Simulation summary

Q: What does ωB97X-D3(BJ) give for the transition state of the gas-phase protolysis Cu(P(CH3)3)(acac) + HCl → Cu(P(CH3)3)Cl + Hacac (singlet path; Hacac: acetylacetone (enol), acac: acetylacetonate)?
A: The r_H–O (forming bond) is 1.04 Å and the Mayer's bond order for the nascent hydrogen-oxygen bond is 0.70.

Q: What does ωB97X-D3(BJ) give for the reactant complex of the gas-phase silylation Cu(acac)2 + SiH2Cl2 → Cu(SiHCl2)(acac) + Hacac (doublet; Hacac: acetylacetone (enol), acac: acetylacetonate)?
A: The distance between the H and O atoms that become bonded in the reaction is 2.69 Å and the H-O Mayer bond order (bond formed by the reaction) is 0.00.